In the lab, undoped As2Te3 (C2/m) shows a band gap of 1.0 eV (298 K). According to HSE06, a Cd_Te center (site 3 of 3) in α-As2Te3 (No. 12) (substitution level 1/18) has a calculated widest DOS gap near the Fermi level E_F of 0.633 eV and a calculated E_LUMO − E_HOMO of 0.633 eV.

According to PBEsol+SOC, the (10-10) surface of PdNi3 (R-3m) (3.7 Å film) has a surface energy of 2.26 J/m².

According to HISS, the tetragonal K2CdSnS4 (100) surface (No. 82) (t_film = 18.1 Å) has a CBM depth below vacuum of 3.46 eV.

According to r2SCAN, a C_N center in cubic Mn8N (No. 225) (substitution level 1/4) (remark: doubtful: the cells may be in different spin or electronic states, so their differences needn't come from the stated change) has a unit-cell parameter a of 7.781 angstrom, an average distance from the impurity site to the 6 nearest atoms of 1.985 angstrom and a ΔV_atom/V_atom of 1.210 %.

At the r2SCAN+SOC level, the (101) surface of MgZr5Zn4 (P4/mmm) (9.7 Å film) shows an electronic DOS in a window of about ±0.2 eV centered on the Fermi energy of 0.930 states/eV per atom.

At the r2SCAN level, a Mg_Sn center in monoclinic In4Sn (No. 12) (substitution level 1/6) shows an electronic DOS in a window of about ±0.4 eV centered on the Fermi energy of 0.431 states/eV per atom.

At the TM level, a neutral Ir_Ni center (next to 8 Al) in tetragonal IrPt2Ni3Al6 (No. 99) (calculated in a cell of 48 atoms) shows an electronic DOS in a window of about ±0.4 eV centered on the Fermi energy of 0.380 states/eV per atom.

According to rVV10, LaHCl2 (R3m) has a V/N of 22.8 Å^3/atom.

According to r2SCAN, SnGe3Si2N8 (C2/m) has a calculated widest DOS gap near the Fermi level E_F of 2.208 eV and a calculated E_LUMO − E_HOMO of 2.208 eV.

At the r2SCAN+SOC level, a Ba_Sr center in tetragonal SrNbNO2 (No. 99) (substitution level 1/8) shows a ΔE_sub of 0.09 eV.

At the SevenNet-0 (machine-learned potential) level, a neutral V_Sr center (next to 3 Ca and 9 Sr) in rhombohedral ordered Sr0.375Ca0.625 (No. 166) (32-atom supercell, Ca-rich conditions) shows an energy of formation of 0.46 eV.

According to HSE06, orthorhombic Hf3PAs (No. 63) has an electronic DOS in a window of about ±0.4 eV centered on the Fermi energy of 0.344 states/eV per atom.